{"formula": "trigonal Cu2Ge2LaY", "sg": "P-3m1", "xc": "r2SCAN", "mean net atomic charge of La from Bader analysis [e]": 1.54, "mean net atomic charge of Y from Bader analysis [e]": 1.75, "mean net atomic charge of Cu from Bader analysis [e]": -0.45, "mean net atomic charge of Ge from Bader analysis [e]": -1.19}
{"formula": "tetragonal AlSi3W2", "sg": "P4mm", "xc": "r2SCAN", "mean net atomic charge of W from Bader analysis [e]": -0.50, "mean net atomic charge of Al from Bader analysis [e]": 1.92, "mean net atomic charge of Si from Bader analysis [e]": -0.30}
{"formula": "hexagonal perovskite Ba8CoNb6O24", "xc": "r2SCAN+U", "mean net atomic charge of Ba from Bader analysis [e]": 1.60, "mean net atomic charge of Co from Bader analysis [e]": 1.44, "mean net atomic charge of Nb from Bader analysis [e]": 2.79, "mean net atomic charge of O from Bader analysis [e]": -1.29}
{"formula": "triclinic C11H15N3O4S", "sg": "P-1", "xc": "r2SCAN+rVV10", "mean net atomic charge of C from Bader analysis [e]": 0.18, "mean net atomic charge of H from Bader analysis [e]": 0.07, "mean net atomic charge of O from Bader analysis [e]": -0.94, "mean net atomic charge of N from Bader analysis [e]": -0.81, "mean net atomic charge of S from Bader analysis [e]": 3.21}
{"formula": "monoclinic CuFeO8P2", "sg": "P21/m", "xc": "r2SCAN+U", "mean net atomic charge of Cu from Bader analysis [e]": 1.39, "mean net atomic charge of Fe from Bader analysis [e]": 2.04, "mean net atomic charge of P from Bader analysis [e]": 3.87, "mean net atomic charge of O from Bader analysis [e]": -1.40}
{"formula": "orthorhombic CoNiSi", "sg": "Pnma", "xc": "r2SCAN", "mean net atomic charge of Co from Bader analysis [e]": -0.29, "mean net atomic charge of Ni from Bader analysis [e]": -0.12, "mean net atomic charge of Si from Bader analysis [e]": 0.41}
{"formula": "monoclinic Ga2Pt8Si", "sg": "C2/m", "xc": "r2SCAN", "mean net atomic charge of Pt from Bader analysis [e]": -0.46, "mean net atomic charge of Ga from Bader analysis [e]": 0.94, "mean net atomic charge of Si from Bader analysis [e]": 1.84}
{"formula": "monoclinic Ag3In9Sr", "sg": "C2/m", "xc": "r2SCAN", "mean net atomic charge of Sr from Bader analysis [e]": 1.38, "mean net atomic charge of Ag from Bader analysis [e]": -0.34, "mean net atomic charge of In from Bader analysis [e]": -0.04}